Computed values

formula  symmetry  functional  instantaneous local moment along one axis by DMFT on the frontier bands [μB]
CaMoO3  P21/m  r²SCAN+DMFT on the frontier bands at 600 K  1.34